Computed values

ωB97M-V//ωB97X-D3(BJ) gives the gas-phase dissociation HfEt(NMe2)⁺ (rearranged) → Hf(NMe2)⁺ + C2H5 (remark: not checked against measurements) a dissociation energy at 0 K of 2.75 eV.
r²SCAN predicts that C on O's site next to Cl on O's site in monoclinic ZrO2 (space group P21/c) (charge +3, at a 3-fold site of O, C1 symmetry, atom: the defect's C, with 2 O and 5 Zr as neighbours) has a single-atom (Einstein) wavenumber (stiffest axis, with all other atoms held) of 756 cm-1, a single-atom (Einstein) wavenumber (middle axis, with all other atoms held) of 578 cm-1 and a single-atom (Einstein) wavenumber (softest axis, with all other atoms held) of 556 cm-1.
r2SCAN+rVV10 gives the band of the rock of CH3 bonded to Si (the highest in wavenumber of 3 such; 2 modes per cell) at the reacting site after the step O-H* + O-SiMe2(NMe2)* → (O)2SiMe2* + HNMe2 (earlier: SiMe2(NMe2)2 binds at O-H and loses NMe2 as HNMe2) on amorphous SiO2 with 4.1 OH per nm² (1.5 nm² cell) (remark: not checked against measurements; one small patch, and a learned potential made the glass; the product may have lower forms) an infrared intensity (per cell, field normal to the surface) of 14 km/mol.
r2SCAN+rVV10 gives the etch step *TiF2 + *O + HF(g) + HF(g) → *TiF2-F + *O-H + HF(g) (HF splitting its H-F bond over TiF2 and O, with a second HF as the proton's relay) on fluorinated anatase TiO2(101), with 5.2 terminal F and 5.2 bridging F per nm² (A$_{cell}$ = 1.16 nm²) a Ti-F distance at the transition state (a bond that the reaction forms) of 2.01 Å, a F-H distance at the transition state (a bond that the reaction forms) of 1.17 Å, a O-H distance at the transition state (a bond that the reaction forms) of 1.26 Å, a F-H distance at the transition state (a bond that the reaction breaks, shorter of two) of 1.12 Å, a F-H distance at the transition state (a bond that the reaction breaks, longer of two) of 1.13 Å and a lower bound on the transition state's imaginary frequency of 756 cm-1.
r²SCAN gives diamond-cubic Ge (Fd-3m) with 3.12% of its atoms replaced by P (1.4×10²¹ cm⁻³) (periodically doped with neutral impurities, r2SCAN cell parameters from before doping, excluding SOC, CB edge read at the L point) (remark: not checked against measurements) a number of free electrons per dopant of 1.
harmonic transition-state theory on rev-vdW-DF2 gives c-[CH(O)CH$_2$CH$_2$CHCHCH]* + O* → c-[CCH(O)CH$_2$CH$_2$CHCH]* + OH* on Ru(10-11) (remark: this method missed its lab check on barriers) a log10 of the forward rate constant in s⁻¹ (200 °C, per site at unit coverages) of 1.2, a log10 of the forward rate constant in s⁻¹ (300 °C, per site at unit coverages) of 3.3, a log10 of the forward rate constant in s⁻¹ (400 °C, per site at unit coverages) of 4.8 and a log10 of the backward rate constant in s⁻¹ (300 °C, per site at unit coverages) of 5.1.
PBEsol gives N interstitial at the asymmetric Σ75 (3 -4 0)/(2 -11 10) grain boundary in fcc Cu (misorientation 52.2°) (90 sites prescreened with a machine-learned potential, this one at rank 30 from the most stable, 1.04 solute atoms per square nanometre) (remark: not checked against measurements) a segregation energy from its most stable site in bulk Cu (negative if bound) of -0.54 eV.
RPBE predicts that Co$_{Cu}$ in monoclinic AlCu (space group #12) (Cu(4i) site with d$_{NN}$ = 2.49 Å (to Al), cell angle β = 125°) (remark: not checked against measurements) has a formation energy relative to that of Co's most stable site (extreme Cu-rich limit, where a native defect costs no energy) of 0.05 eV, a formation energy relative to that of Co's most stable site (extreme Al-rich limit, where a native defect costs no energy) of 0.05 eV and a formation energy relative to that of Co's most stable site (chemical potentials midway between their two extremes) of 0.05 eV.
B2GP-PLYP-D3(BJ)//ωB97X-D3(BJ) gives the gas-phase DEA channel AlH(NCO) + e⁻ → AlH⁻ + NCO (remark: not checked against measurements) a thermochemical threshold energy at 0 K of 3.85 eV.
ωB97M-V//ωB97X-D3(BJ) gives gaseous MnCl(CO)3 (name: tricarbonylchloromanganese) (remark: not checked against measurements; far from the other functionals) an adiabatic ionization energy of 6.77 eV.
r2SCAN on r2SCAN+rVV10 geometries predicts that a self-standing CeO$_2$(110) film of 8 cationic layers derived from the bulk Fm-3m fluorite structure (42 Å² surface cell with 2 O chemisorbed on each side of the slab in a peroxide configuration) (remark: not checked against measurements) has a surface energy (mean of both faces, relative to the crystal and free O2 at 0 K) of 1.5 J/m2, an energy relative to the bulk cubic (fluorite, Fm-3m) phase and free O2 at 0 K of 472.5 meV per cation, an energy change from the bare film (per O added as a peroxide, taking up O2, negative if favorable) of 0.308 eV and a magnitude of the difference between its faces' vacuum levels of 0.00 eV.
r2SCAN+rVV10 gives the reaction SbH3(g) → SbH2* + H* (dissociative adsorption) at the two atoms of one dimer (bare Si and bare Si) on unpassivated, adsorbate-free Si(001) surface, 2×1 (in-plane supercell area 2.36 nm²) (remark: not checked against measurements) an adsorption energy before reaction (negative if bound) of -0.96 eV and a reaction energy (from the separated reactants to the product) of -2.68 eV.
PBE0-D3(BJ)//ωB97X-D3(BJ) predicts that gaseous PH2Et (name: ethylphosphine) has a vertical ionization energy of 9.31 eV.
optB88-vdW//rev-vdW-DF2 predicts that hexagonal tantalum diboride (remark: not checked against measurements) has a harmonic enthalpy of formation at 298 K of -0.608 eV/atom.
HISS gives Te$_{O}$ in beta-gallium oxide (at the O site with 4 Ga neighbors (average distance 2.01 Å), spin moment 0 μB in the +6 charge state and 1 μB in the +5 charge state, with the +5 charge state in a metastable structure) (remark: it has rearranged away from the named sites; the same atoms are lower as another defect; one charge is never the lowest (negative U); an unsure charge correction) a mass-weighted displacement ΔQ between the charge states (+6/+5) of 5.05 amu^½ Å and a largest displacement of an atom between the charge states (+6/+5) of 0.64 Å.
ωB97M(2) with measured sublimation enthalpies and rev-vdW-DF2's formation energy of the solid gives the reaction Ta(CH3O)5(g) + 3 Al(CH3)3(g) → Al3Ta(s) + 5 CO(g) + 3 H2(g) + 9 CH4(g) (remark: the same calculation in ωB97M-V missed its lab check) a reaction enthalpy at 298 K of 2.53 eV.
LAK on r2SCAN geometries predicts that ZnO (P63mc) with Si on 1.39% of the Zn sites (5.9×10²⁰ cm⁻³) (periodic array of neutral dopants, at the undoped r2SCAN lattice, no spin-orbit coupling) (remark: not checked against measurements) has a Fermi level above the conduction band edge of 1.182 eV.
r²SCAN predicts that wurtzite ZnO with Mg on 66.7% of the cation sites ((0001) film at -2% biaxial strain, one quasi-random Mg32Zn16O48 cell, single domain) (remark: not checked against measurements) has a piezoelectric constant e33 of 1.24 C/m², a piezoelectric constant e31 of -0.70 C/m², a piezoelectric constant e15 of -0.53 C/m² and a piezoelectric constant e31,f of a clamped film of -1.29 C/m².
PBEsol gives wurtzite GaN with Ca on 25% of the cation sites and Hf on 25% of the cation sites (stress-free, one quasi-random Ga24Ca12Hf12N48 cell, uniform polarization reversal through the layered hexagonal structure) (remark: the same calculation in r2SCAN+rVV10 missed its lab check; real films switch at far lower fields) an intrinsic coercive field from the path's steepest slope (forward) of 10.9 MV/cm and an intrinsic coercive field from the path's steepest slope (backward) of 11.3 MV/cm.
r2SCAN-D4//ωB97X-D3(BJ) gives gaseous Nb(SiH3)Cl4 (name: tetrachloro(silyl)niobium) (remark: not checked against measurements) a vertical ionization energy of 9.12 eV, an adiabatic ionization energy (the cation is rearranged) of 7.62 eV, a vertical electron affinity of 2.15 eV, an adiabatic electron affinity of 2.66 eV and an anion vertical detachment energy of 2.97 eV.
rev-vdW-DF2//r2SCAN+rVV10 gives the reaction toluidine → C7H8N* + H* (by C-H scission, on the surface's metal atoms; toluidine = p-toluidine) on bare TiN(100) (1.16 nm² cell) (remark: r2SCAN+rVV10 missed its lab check on barriers) an activation barrier (from the adsorbed state) of 1.63 eV and a transition-state energy (relative to the separated reactants) of 0.33 eV.
rev-vdW-DF2 gives the elementary step MoNF$_2$* → MoNF* + F* on β-Mo$_2$N(001) (Mo/N termination) (remark: this method missed its lab check) an activation barrier from the adsorbed reactant of 0.60 eV.
r2SCAN with HSE06 band edges predicts that B$_{C}$ in 4H-silicon carbide (Wyckoff site 2a, coordination number 4 with Si ligands, mean distance 1.89 Å, optimal growth conditions for this dopant, elemental-referenced chemical potentials -0.06 eV (B) and -0.59 eV (C)) (remark: not checked against measurements) has a formation energy with Fermi level at valence band top (charge 0) of 2.03 eV, a formation energy with Fermi level at valence band top (charge -1) of 2.88 eV and a formation energy with Fermi level in mid gap of 1.31 eV.
r²SCAN gives one hydrogen atom introduced into the amorphous Pd$_{80}$Si$_{20}$ structure (one structural model, energetically preferred site, distances to Pd: 1.78, 1.81, 1.85, 1.87 Å) (remark: a learned potential made the glass) a vibrational frequency of H in the fixed host (lowest of three modes) of 681 cm⁻¹, a vibrational frequency of H in the fixed host (middle of three modes) of 851 cm⁻¹ and a vibrational frequency of H in the fixed host (highest of three modes) of 1114 cm⁻¹.
r²SCAN gives a free-standing 3.04 nm thick (110) film of cubic nickel monoaluminide (NiAl) (space group #221) (15-atomic-layer slab, ordered O adsorption on the top side at a coverage of 8.6 × 10¹⁴ atoms/cm²) a relaxed interlayer spacing (layers 1 and 2 from the top) of 2.084 Å, a relaxed interlayer spacing (layers 2 and 3 from the top) of 2.015 Å and a relaxed interlayer spacing (layers 3 and 4 from the top) of 2.032 Å.
scalar-relativistic MP2 predicts that an isolated pair of neutral C and Pt atoms (lowest electronic state found, relative to the separate atoms) (remark: not checked against measurements) has an interaction energy (0.2 Å apart) of 7372.3 eV, an interaction energy (0.25 Å apart) of 4535.1 eV, an interaction energy (0.3 Å apart) of 2966.8 eV, an interaction energy (0.35 Å apart) of 1998.6 eV, an interaction energy (0.4 Å apart) of 1384.4 eV and an interaction energy (0.45 Å apart) of 987.4 eV.
r²SCAN predicts that Si substituting for Ni at the metastable form of the coincidence interface of Si-terminated NiSi2(111) with O-terminated α-quartz SiO2(0001) (most stable site, one antisite atom per 0.88 nm², matched at 7:4 surface cells, rotated by 19.1°, SiO2 strained by 2.4% and 2.4%) (remark: an idealized interface, with no sites tried inside the SiO2; the partner has distorted; the clean interface may be only metastable) has a shortest Si-Ni distance from the antisite atom of 2.30 Å, a shortest Si-Si distance from the antisite atom of 2.34 Å, a Bader charge of the Si antisite atom of 0.24 e and a Voronoi volume of the Si antisite atom of 15.4 Å³.
PBEsol ΔSCF on r2SCAN+rVV10 geometries gives a C atom (bonded to 3 H and N; one of 6 alike) of intact adsorbed HfCp(NMe2)3 on bare cubic TaN(100), distorted (coverage 0.65 per nm²) (remark: not checked against measurements; the thin slab distorts; the surface is metastable, as it has a lower form; the slab is probably too thin, so it may be 0.4 eV off; a bond of the surface opens) a core-level C 1s binding-energy shift (relative to C bonded to 3 H and N in gaseous HfCp(NMe2)3, after adding the adsorbate-free surface's work function) of -1.25 eV.
rev-vdW-DF2 gives the breakup of surface-bound SiClN(CH$_3$)$_2$ into surface-bound SiN(CH$_3$)$_2$ and Cl fragments on (021)-oriented, Si-terminated C49 TiSi$_2$ (crystal axes chosen so that a < c < b) a Si-Cl distance in the transition state (breaking bond) of 2.39 Å, a magnitude of the transition state's imaginary frequency (rigid slab) of 68 cm-1, a net Bader charge on the adsorbate in the transition state of -0.34 e and a zero-point correction to the forward barrier of -0.04 eV.
r2SCAN+rVV10 gives Mo_4 cluster on the clean m-HfO$_2$(-111) surface (lowest in energy among the flat-lying isomers) a shortest Mo-Mo distance within the cluster of 2.21 Å, a shortest distance to a surface O atom of 2.12 Å, a net Bader charge on the cluster of 0.82 e, a net Hirshfeld spin moment on the cluster of 0.0 μB and an adhesion energy against the free cluster frozen in this shape (positive if bound) of 6.26 eV.
DLPNO-CCSD(T)/CBS//B3LYP-D4 plus ωB97M-V/SMD solvation predicts that the aqueous Si(OH)$_3$-SiH$_3$ + H2O reaction assisted by NH$_3$ (Si–Si cleavage in a cluster model of silicon) (3 additional explicit water molecules, 1 M etchant, associative mechanism) (remark: this method missed its lab check) has a Gibbs energy barrier at 25 °C (largest rise from the reactants or any minimum reached first) of 73.4 kJ/mol and a log10 of the Eyring rate per bond in s⁻¹ (25 °C, 1 mol/L of etchant) of -0.1.
PBEsol gives Pt$_3$LiB (space group P-62m) (geometry optimized at the r²SCAN level) a product ρλ of resistivity and mean free path (constant mean free path, along a) of 27.0 ×10⁻¹⁶ Ω m², a product ρλ of resistivity and mean free path (constant mean free path, along c) of 6.34 ×10⁻¹⁶ Ω m² and a product ρλ of resistivity and mean free path (constant mean free path, from the conductivity's mean over directions) of 12.9 ×10⁻¹⁶ Ω m².